DFT results

α-Al2O3 in R-3c, Zn on Al's site, charge 0, spin 1/2, about C1 symmetry, nucleus: O with 3 Al at 1.85 to 1.94 Å and 1 Zn at 2.11 Å, 2.6 Å from the atom with the most spin by HSE => isotropic part of the ¹⁷O hyperfine tensor -11.7 MHz, ¹⁷O anisotropic HFCC A_aniso (A∥ = A_iso + 2A_aniso) -15.9 MHz, ¹⁷O quadrupole coupling constant 2.78 MHz, asymmetry parameter of the electric-field-gradient (EFG) tensor 0.39, integrated spin magnetization in the atom's Voronoi volume 0.091 electrons, s-orbital spin population in the atom's PAW sphere 0.002 electrons
benzaldehyde adsorbed on dried amorphous SiO2, with strained, exposed Si and 1.4 free OH per nm², coverage 0.69 per nm², reacted: its O on 1 Si, 1 of its C on 1 O, inserted into a surface bond, and in the surface 1 Si-O bond opened by RPBE-D3//r2SCAN+rVV10 (remark: the same calculation in r2SCAN+rVV10 missed its lab check; one small patch, and a learned potential made the glass; the surface is metastable, as it has a lower form; other products may be lower) => reactive adsorption energy from the gas (negative if exothermic) -1.59 eV
orthorhombic HfO2 in Pca21, diffusion of interstitial lithium, path: the lowest for long-range travel along one line, charge +1 by GGA-PBEsol (remark: not checked against measurements) => lowest principal value of the elastic dipole difference, saddle point minus orientation-averaged ground state (positive = expansive) -6.2 eV, intermediate principal value of the saddle-point elastic dipole tensor relative to the orientation-averaged ground state (positive = expansive) 1.1 eV, maximum eigenvalue of the elastic dipole difference P_saddle − ⟨Pgs⟩, with ⟨ ⟩ the average over orientations (positive = expansive) 5.5 eV
underdense amorphous InGaZnO4 of density 4.75 g/cm³, H atom (neighbours Ga at 1.62 Å (which has 3 O), In at 2.19 Å (3 O); nearest O at 2.70 and 2.83 Å) at an O vacancy holding one H (charge 0; as H on metal; the missing O was bonded to 1 In, 1 Ga and 1 Zn; nearest metals In at 1.8 Å, Zn at 2.0 Å, Ga at 2.3 Å, In at 3.7 Å and Zn at 4.1 Å) by LAK on r2SCAN geometries (remark: not checked against measurements; a learned potential made the glass; this form is never the stable one in HSE06) => ¹H isotropic hyperfine coupling constant 99 MHz, smallest-magnitude principal value of the ¹H hyperfine tensor 89.0 MHz, ¹H HFCC (intermediate-magnitude principal component) 89.0 MHz, largest-magnitude principal value of the ¹H hyperfine tensor 120 MHz
reaction Cu(dmap)2* + O* → Cu(CH3N(CH3)CH2C(CH3)O)(dmap)* + OH* on Cu(111), dmap: 1-dimethylamino-2-propoxide by r2SCAN+rVV10//rev-vdW-DF2 (remark: this method puts whole depositions too far uphill) => surface reaction energy ΔE, each adsorbate in its own cell -0.42 eV
reaction Ru(Me-amd)2(CO)2* + H* → Ru(Me-amd)(CO)2* + HMe-amd* on Ru(10-15), HMe-amd: N,N'-dimethylacetamidine, Me-amd: N,N'-dimethylacetamidinate by RPBE//rev-vdW-DF2 (remark: this method puts whole depositions too far uphill) => surface reaction energy ΔE, each adsorbate in its own cell -1.45 eV
diamond cubic Si in Fd-3m, F_i–B_Si center, charge 0, atom: B with 4 Si at 2.01 to 2.09 Å, part of the defect by PBEsol ΔSCF on r2SCAN geometries (remark: such values missed their lab check, which had only other elements; one k-point can split like atoms by about 0.3 eV) => B 1s core-level binding energy shift relative to substitutional B on the Si site in charge state -1 0.24 eV
reaction of adsorbed Zn(C2H5)2F with adsorbed MoOF3 to form adsorbed MoO(C2H5)F3 and Zn(C2H5)F on Mo(110) by r2SCAN+rVV10//rev-vdW-DF2 (remark: the same calculation in rev-vdW-DF2 missed its lab check; a bond is so stretched that an adsorbate may be little more than its pieces; the barrier may be far too high, as the path may not begin at the reactant's lowest pose; only an estimate, as no saddle converged) => ETS − EIS, with the reactants adsorbed separately as the initial state 1.25 eV